First-principles data

N12 predicts that the (100) surface of W2B3 [Imm2] (9.1 Å film) (remark: doubtful: it includes the strain energy of another functional's geometry) has a surface energy per unit area of 3.87 J m⁻².
r²SCAN+SOC gives Zr3TiPt4Pd8 [No. 139] an E_f of -0.89 eV/atom.
MS-PBEl gives a neutral Y vacancy in LaYO3 [P-6m2] (30-atom cell, from the pure elements) (remark: doubtful: it includes the strain energy of another functional's geometry) a defect formation energy of 11.72 eV.
PET-OMAD-S (machine-learned potential) predicts that C substituting for P (site 3 of 3) in InAl3P3As [Pmm2] (1 in 12) has a substitutional energy of 2.20 eV.